First-principles data

r2SCAN+U shifted to the HSE06 gap predicts that ZnNiFe4O8 in R3m has a RI (long-wavelength limit) of 2.18, a clamped-ion dielectric permittivity ε(∞) of 4.76, a 589 nm refractive index of 2.29, an E_onset (direct absorption, α = 1/μm) of 2.98 eV, a calculated blueshift of the absorption onset from the bandgap of 0.80 eV and an E_onset (direct absorption, α = 10/μm) of 3.58 eV. r2SCAN+rVV10 shifted to the HSE06 gap gives CuNpBr6 in C2, No. 5 a RI (long-wavelength limit) of 2.11, a clamped-ion dielectric permittivity ε(∞) of 4.46, a 589 nm refractive index of 2.30, a long-wavelength Δn of 0.213, a birefringence value (Δn) at λ = 589 nm of 0.226 and an E_onset (direct absorption, α = 1/μm) of 1.67 eV. r2SCAN+rVV10 shifted to the HSE06 gap predicts that C13H10Cl2N2PtS in P-1, No. 2 has a RI (long-wavelength limit) of 2.11, a clamped-ion dielectric permittivity ε(∞) of 4.46, a 589 nm refractive index of 2.41, a long-wavelength Δn of 0.799, a birefringence value (Δn) at λ = 589 nm of 1.285 and an E_onset (direct absorption, α = 1/μm) of 2.31 eV. r2SCAN+rVV10 shifted to the HSE06 gap predicts that Rb2AcUTe4 in P2/m has a RI (long-wavelength limit) of 2.36, a clamped-ion dielectric permittivity ε(∞) of 5.57, a 589 nm refractive index of 2.29, a long-wavelength Δn of 0.191, a birefringence value (Δn) at λ = 589 nm of 0.147 and an E_onset (direct absorption, α = 1/μm) of 1.44 eV. r2SCAN shifted to the HSE06 gap gives BaAlBO4 in Cm, No. 8 a RI (long-wavelength limit) of 1.67, a clamped-ion dielectric permittivity ε(∞) of 2.78, a 589 nm refractive index of 1.68, a long-wavelength Δn of 0.018, a birefringence value (Δn) at λ = 589 nm of 0.019 and an Abbe value of 65. r2SCAN+rVV10 shifted to the HSE06 gap gives Rb2NaInBr6 in I4/m, No. 87 a RI (long-wavelength limit) of 1.79, a clamped-ion dielectric permittivity ε(∞) of 3.22, a 589 nm refractive index of 1.84, a long-wavelength Δn of 0.000, a birefringence value (Δn) at λ = 589 nm of 0.001 and an Abbe value of 24. r2SCAN shifted to the HSE06 gap gives Bi2CuO3(SO4) in C2/c, No. 15 a RI (long-wavelength limit) of 1.97, a clamped-ion dielectric permittivity ε(∞) of 3.88, a 589 nm refractive index of 2.01, a long-wavelength Δn of 0.173, a birefringence value (Δn) at λ = 589 nm of 0.210 and an Abbe value of 29. r2SCAN+rVV10 shifted to the HSE06 gap predicts that C18H10N2SSe in Pmn2_1, No. 31 has a RI (long-wavelength limit) of 2.05, a clamped-ion dielectric permittivity ε(∞) of 4.20, a 589 nm refractive index of 2.17, a long-wavelength Δn of 0.426, a birefringence value (Δn) at λ = 589 nm of 0.518 and an Abbe value of 9.4. r2SCAN+rVV10 shifted to the HSE06 gap gives ordered Cs2Rb0.5K0.5Sb in P-6m2, No. 187 a RI (long-wavelength limit) of 2.56, a clamped-ion dielectric permittivity ε(∞) of 6.57, a 589 nm refractive index of 2.43, a long-wavelength Δn of 0.067, a birefringence value (Δn) at λ = 589 nm of 0.685 and an E_onset (direct absorption, α = 1/μm) of 1.12 eV. r2SCAN shifted to the HSE06 gap predicts that Sr2PaNpO8 in P2/m, No. 10 has a RI (long-wavelength limit) of 2.24, a clamped-ion dielectric permittivity ε(∞) of 5.02, a 589 nm refractive index of 2.39, a long-wavelength Δn of 0.311, a birefringence value (Δn) at λ = 589 nm of 0.389 and an E_onset (direct absorption, α = 1/μm) of 2.60 eV. r2SCAN shifted to the HSE06 gap gives BaAgZnF7 in P2_1/c, No. 14 a RI (long-wavelength limit) of 1.78, a clamped-ion dielectric permittivity ε(∞) of 3.18, a 589 nm refractive index of 1.90, a long-wavelength Δn of 0.050, a birefringence value (Δn) at λ = 589 nm of 0.081 and an E_onset (direct absorption, α = 1/μm) of 2.74 eV. r2SCAN+rVV10 shifted to the HSE06 gap predicts that CH3Cl3Te in P2_1/c, No. 14 has a RI (long-wavelength limit) of 1.98, a clamped-ion dielectric permittivity ε(∞) of 3.92, a 589 nm refractive index of 2.06, a long-wavelength Δn of 0.245, a birefringence value (Δn) at λ = 589 nm of 0.288 and an Abbe value of 17. r2SCAN+rVV10 shifted to the HSE06 gap gives C10H16N2O7 in P1 a RI (long-wavelength limit) of 1.64, a clamped-ion dielectric permittivity ε(∞) of 2.71, a 589 nm refractive index of 1.68, a long-wavelength Δn of 0.183, a birefringence value (Δn) at λ = 589 nm of 0.213 and an Abbe value of 28. r2SCAN shifted to the HSE06 gap predicts that Rh3TlSnS2 in R-3m, No. 166 has a RI (long-wavelength limit) of 5.67, a clamped-ion dielectric permittivity ε(∞) of 32.1, a 589 nm refractive index of 2.84, a long-wavelength Δn of 1.497, a birefringence value (Δn) at λ = 589 nm of 1.025 and an E_onset (direct absorption, α = 1/μm) of 0.47 eV. r2SCAN+rVV10 shifted to the HSE06 gap gives CsLaSnSe3 in P2_1/m, No. 11 a RI (long-wavelength limit) of 2.52, a clamped-ion dielectric permittivity ε(∞) of 6.35, a 589 nm refractive index of 2.95, a long-wavelength Δn of 0.418, a birefringence value (Δn) at λ = 589 nm of 1.294 and an E_onset (direct absorption, α = 1/μm) of 1.62 eV. r2SCAN+rVV10 shifted to the HSE06 gap gives NaGeP in R3m, No. 160 a RI (long-wavelength limit) of 2.99, a clamped-ion dielectric permittivity ε(∞) of 8.96, a 589 nm refractive index of 3.54, a long-wavelength Δn of 0.402, a birefringence value (Δn) at λ = 589 nm of 0.439 and an E_onset (direct absorption, α = 1/μm) of 2.23 eV. r2SCAN shifted to the HSE06 gap + spin-orbit coupling predicts that SrBi2S4 in R-3m has a RI (long-wavelength limit) of 3.12, a clamped-ion dielectric permittivity ε(∞) of 9.73, a 589 nm refractive index of 3.81, a long-wavelength Δn of 0.321, a birefringence value (Δn) at λ = 589 nm of 0.702 and an E_onset (direct absorption, α = 1/μm) of 1.22 eV. r2SCAN+rVV10 shifted to the HSE06 gap predicts that RbNdHgTe3 in Cmcm, No. 63 has a RI (long-wavelength limit) of 2.73, a clamped-ion dielectric permittivity ε(∞) of 7.46, a 589 nm refractive index of 3.24, a long-wavelength Δn of 0.197, a birefringence value (Δn) at λ = 589 nm of 0.392 and an E_onset (direct absorption, α = 1/μm) of 1.84 eV. r2SCAN+rVV10 shifted to the HSE06 gap predicts that Na2MnSnSe4 in I-4, No. 82 has a RI (long-wavelength limit) of 2.29, a clamped-ion dielectric permittivity ε(∞) of 5.24, a 589 nm refractive index of 2.53, a long-wavelength Δn of 0.098, a birefringence value (Δn) at λ = 589 nm of 0.048 and an E_onset (direct absorption, α = 1/μm) of 2.28 eV. When AlF3 (R-3c) is measured, the refractive index is 1.385. r2SCAN shifted to the HSE06 gap gives AlF3 in P4/mbm a RI (long-wavelength limit) of 1.34, a clamped-ion dielectric permittivity ε(∞) of 1.79, a 589 nm refractive index of 1.34, a long-wavelength Δn of 0.000, a birefringence value (Δn) at λ = 589 nm of 0.000 and an Abbe value of 150. r2SCAN+rVV10 shifted to the HSE06 gap gives Rb2Na2ThTe4 in C2/m, No. 12 a RI (long-wavelength limit) of 2.35, a clamped-ion dielectric permittivity ε(∞) of 5.52, a 589 nm refractive index of 2.65, a long-wavelength Δn of 0.121, a birefringence value (Δn) at λ = 589 nm of 0.207 and an E_onset (direct absorption, α = 1/μm) of 2.33 eV. r2SCAN shifted to the HSE06 gap predicts that BaZn2H6 in C2/m, No. 12 has a RI (long-wavelength limit) of 2.04, a clamped-ion dielectric permittivity ε(∞) of 4.18, a 589 nm refractive index of 2.12, a long-wavelength Δn of 0.089, a birefringence value (Δn) at λ = 589 nm of 0.101 and an Abbe value of 19. r2SCAN+rVV10 shifted to the HSE06 gap predicts that Nb2Se9 in C2/c, No. 15 has a RI (long-wavelength limit) of 3.04, a clamped-ion dielectric permittivity ε(∞) of 9.26, a 589 nm refractive index of 3.73, a long-wavelength Δn of 0.521, a birefringence value (Δn) at λ = 589 nm of 1.544 and an E_onset (direct absorption, α = 1/μm) of 1.48 eV. r2SCAN+U+rVV10 shifted to the HSE06 gap gives CsPmMnBr6 in P312, No. 149 a RI (long-wavelength limit) of 1.74, a clamped-ion dielectric permittivity ε(∞) of 3.04, a 589 nm refractive index of 1.78, a long-wavelength Δn of 0.016, a birefringence value (Δn) at λ = 589 nm of 0.019 and an Abbe value of 29.